DFT results

We ran optB86b-vdW on Co2VSiGe (space group Cmcm) (remark: doubtful: it includes the strain energy of another functional's geometry) and found that its mixing energy relative to Co2VSi2 and Co2VGe2 in the I4/mmm structure is 13.31 meV per atom.
We ran r2SCAN+rVV10 on ordered Co2VSi0.5Ge1.5 (space group Amm2) (remark: doubtful: it includes the strain energy of another functional's geometry) and found that its mixing energy relative to Co2VSi2 and Co2VGe2 in the I4/mmm structure is -0.253 meV per atom.